{"compound": "In-Ga-Zn oxide (amorphous, 10:1:1 metal atomic ratio)", "system": "O atom (bonded to 3 In at 2.08 to 2.24 Å), pristine, quenched model 5", "method": "r2SCAN meta-GGA", "remark": "such values missed their lab check; a learned potential made the glass", "quadrupole coupling C_Q of ¹⁷O [MHz]": 6.01, "field-gradient asymmetry η": 0.75}
{"compound": "amorphous Ga-Zn oxide (Ga:Zn = 1:1)", "system": "O atom (bonded to 2 Ga and 1 Zn; 1.98 Å from the defect) at an O vacancy holding two H (charge +2; as one H on metal and a hydroxyl; the missing O was bonded to 1 Ga and 2 Zn; nearest metals Ga at 1.7 Å, Zn at 2.1 Å, Zn at 2.1 Å, Zn at 2.9 Å and Zn at 3.8 Å)", "method": "LAK on r2SCAN geometries", "remark": "such values missed their lab check; a learned potential made the glass", "quadrupole coupling C_Q of ¹⁷O [MHz]": -3.32}